DFT results

Q: What does DFT (r2SCAN) give for Ba1 Pd4 Si4 Sr1 (P4/mmm)?
A: The B_0 is 64 GPa.

Q: What does DFT-PBEsol give for the Ga2 Ti5 (012) surface (Imma)?
A: The WF is 4.02 eV.

Task: estimate the DFT (r2SCAN) result for Ga2 Se5 Sr2 (Pna21).
Answer: B_0 33 GPa

Task: estimate the DFT (r2SCAN) result for N5 Ti1 Zr3 (Cm).
Answer: density 5.76 g cm⁻³, energy above the convex hull of competing phases 47 meV per atom, cohesive energy per atom 6.87 eV per atom and DOS at the Fermi level 0.25 per eV per atom

Task: estimate the DFT (r2SCAN) result for Ge1 Mn4 Si3 (R3).
Answer: magnetic moment per atom 1.03 μB per atom

Task: estimate the DFT (r2SCAN) result for Hf1 O6 Sb1 Sr1 Tl1 (F-43m).
Answer: self-trapping energy for holes 0.34 eV and ε_STH − ε_VBM 1.08 eV

Q: What does DFT (r2SCAN) give for Hf3 Os1 Si3 (Cmcm)?
A: The B_0 is 188 GPa.

Task: estimate the DFT (r2SCAN) result for C3 Mo2 W2 (P63/mmc).
Answer: B_0 343 GPa

Q: What does RPBE give for the Al1 Co2 Pr1 (001) surface (Pmma)?
A: The ΔE_H (RPBE) is -0.46 eV, the ΔE_N (RPBE) is -0.67 eV and the RPBE adsorption energy difference E_ads(H) − E_ads(N) is 0.21 eV.

Task: estimate the DFT (r2SCAN) result for WRu2Os (Pmmn).
Answer: B_0 353 GPa

Q: What does r²SCAN+U give for Mn4 O24 Te4 Y2 Zn1 (P-1)?
A: The atomic volume is 11.8 Å³/atom.

Q: What does hybrid DFT (HSE06) give for Ca4 O5 Pb1 (I4/m)?
A: The atomic volume is 14.7 Å³/atom.